First-principles data

At the B3LYP-D4/C-PCM with no outer waters level, [Co(NH3)3(OH)]⁺ dissolved in water (tetrahedral, quartet) shows a shortest bond length from Co to ammonia of 2.073 Å, a longest bond length from Co to ammonia of 2.079 Å and a bond length from Co to hydroxide of 1.911 Å.

According to B3LYP-D4/C-PCM with no outer waters, the [Co(NH3)5(OH)]²⁺ complex in water (octahedral structure, 2S + 1 = 1) has a shortest bond length from Co to ammonia of 1.972 Å, a longest bond length from Co to ammonia of 1.989 Å and a bond length from Co to hydroxide of 1.901 Å.